{"compound": "Hf-Nb-Ru compound HfNbRu2", "space_group": "Pmma", "method": "r2SCAN meta-GGA", "field gradient Vzz (Hf) [×10²¹ V/m²]": -1.29, "field gradient's asymmetry (Hf)": 0.50, "quadrupole coupling size (Hf) [MHz]": 105, "highest NQR line (Hf) [MHz]": 21.9, "field gradient Vzz (Nb) [×10²¹ V/m²]": -0.43, "field gradient's asymmetry (Nb)": 0.93}